Computed values

Within DFT (r2SCAN), trigonal Hf3Ta2WN6 in P3m1 (-1.5% strain applied along the [11-20] axis) is found to have a volume of 10.9 Å³ per atom.
Within DFT-PBEsol, tetragonal Pd4Ag2ZnGa in P4/mmm is found to have a formation energy of -0.42 eV per atom.
orthorhombic Eu2MgZnAl6 in C222 (+1.5% (100) biaxial strain) was studied in hybrid DFT (HSE06) (remark: doubtful), where its density of states within about 0.2 eV of the Fermi level equals 0.210 states/eV per atom.
orthorhombic Rb3TaSe3Te in Cmc21 was studied in HSE12s, where its computed band gap equals 2.66 eV.
Within DFT (r2SCAN), SiGa in I-4m2 is found to have a formation energy of 0.36 eV per atom.
triclinic C6H18N8O6S2 in P-1 (-3.6% (001) biaxial strain) was studied in HSEsol, where its computed band gap equals 4.17 eV.
Within HSE06+D3, orthorhombic ScSeCl in Pmmn is found to have a bulk modulus of 26 GPa.
Ac2O3 in P-3m1 was studied in DFT (r2SCAN), where its computed band gap equals 4.09 eV.
monoclinic Ca3Cd2As4 in C2/m was studied in PET-OMat-S (machine-learned potential), where its shear modulus (Hill average) equals 21.19 GPa, its Young's modulus (Hill average) equals 54.59 GPa, its Poisson's ratio (Hill average) equals 0.288, its longitudinal speed of sound in a polycrystal equals 3.844 km/s, its transverse speed of sound in a polycrystal equals 2.097 km/s and its elastic Debye temperature equals 239.1 K.
Co5RuCu in I4mm was studied in DFT-PBEsol, where its density equals 9.950 g/cm³, its mean distance to the nearest neighbour equals 2.445 Å, its lattice constant a equals 2.521 Å, its lattice constant c equals 24.12 Å and its mean distance from the Ru site to its 12 nearest neighbours equals 2.524 Å.
Within r²SCAN+rVV10, Ba2Mg4Au2ZnCd in P4mm is found to have a formation energy of -0.40 eV per atom.
tetragonal TiCdMg2 in P4/mmm was studied in DFT (r2SCAN), where its formation energy equals 0.05 eV per atom.